Simulation summary

rhombohedral Cl2 Cu1 K1 (R-3m, #166) / PBEsol / mean electronic relative permittivity 2.322 / long-wavelength refractive index (mean over directions) 1.524 / birefringence (extraordinary less ordinary index) 0.151
orthorhombic calcium titanate (CaTiO3) (Imma, #74) / PBEsol / mean electronic relative permittivity 6.285 / long-wavelength refractive index (mean over directions) 2.507; vs observed: CaTiO3 (Pnma): electronic permittivity = 6 (square of refractive index); CaTiO3 (perovskite, Pnma): refractive index = 2.34 (mean index)
monoclinic ordered Ba0.2Ca0.8Te (C2/m, #12) / PBEsol / mean electronic relative permittivity 6.818 / long-wavelength refractive index (mean over directions) 2.611
Sn4S7Se (R3m) / PBEsol (remark: doubtful) / mean electronic relative permittivity 7.694 / mean lattice thermal conductivity at 300 K 5.457 W/(m K) / lattice thermal conductivity across the c axis at 300 K 5.344 W/(m K) / lattice thermal conductivity along the c axis at 300 K 5.683 W/(m K) / mean lattice thermal conductivity at 300 K with a single isotope of each element 5.539 W/(m K) / long-wavelength refractive index (mean over directions) 2.774
triclinic Cd1 Ga1 In1 S2 Te2 (P1, #1), in the unit cell of ZnInGaTe2S2 / PBEsol (remark: doubtful) / mean electronic relative permittivity 9.199 / long-wavelength refractive index (mean over directions) 3.033
wurtzite beryllium oxide (P6_3mc, #186), -1% uniaxial strain parallel to [1-100] / LDA / mean electronic relative permittivity 3.115 / long-wavelength refractive index (mean over directions) 1.765; vs observed: unstrained BeO (P63mc): electronic permittivity = 2.95 (square of refractive index); unstrained BeO (hexagonal, P63mc): refractive index = 1.72 (at 589 nm)
hexagonal Br1 F2 Rb1 (P6_3/mmc, #194), +1.5% shear, axes [0001] and [1-100] / PBEsol / mean electronic relative permittivity 2.174 / long-wavelength refractive index (mean over directions) 1.474
chalcopyrite ZnSiP2 (I-42d) / r2SCAN / mean electronic relative permittivity 9.488 / long-wavelength refractive index (mean over directions) 3.080; vs observed: electronic permittivity = 9.6 (in the basal plane), refractive index = 3.06 (at 900 nm, in the basal plane, 300 K)
orthorhombic Au1 Fr1 S1 (Cmcm, #63) / PBEsol / mean electronic relative permittivity 4.666 / long-wavelength refractive index (mean over directions) 2.160
cubic ordered Mg0.75Zn0.25Te (P-43m, #215) / PBEsol+D3(BJ) / mean electronic relative permittivity 6.382 / long-wavelength refractive index (mean over directions) 2.526 / birefringence (extraordinary less ordinary index) 0.000
tetragonal K1 Li1 O4 S1 (I-4, #82) / PBEsol / mean electronic relative permittivity 2.116 / long-wavelength refractive index (mean over directions) 1.455 / birefringence (extraordinary less ordinary index) -0.004; vs observed: K1 Li1 O4 S1 (II, P63): size of the birefringence = 0.0006 (at 546.1 nm); K1 Li1 O4 S1 (P63): refractive index = 1.474 (single crystal, greatest principal value, 298 K)
orthorhombic Mg1 S1 Te2 Zn2 (Imm2, #44) / r2SCAN / mean electronic relative permittivity 6.257 / long-wavelength refractive index (mean over directions) 2.501
orthorhombic Mg2 O3 Sr1 (Immm, #71) / AK13 / mean electronic relative permittivity 3.075 / long-wavelength refractive index (mean over directions) 1.754
tetragonal Cd5 In2 S8 (I-4m2, #119) / r2SCAN / mean electronic relative permittivity 5.425 / long-wavelength refractive index (mean over directions) 2.329
rhombohedral Ir1 Na1 Te2 (R3m, #160) / PBEsol (remark: doubtful) / mean electronic relative permittivity 17.06 / long-wavelength refractive index (mean over directions) 4.130
cubic As1 Rh1 Te1 (P2_13, #198) / r2SCAN (remark: doubtful) / mean electronic relative permittivity 21.91 / long-wavelength refractive index (mean over directions) 4.681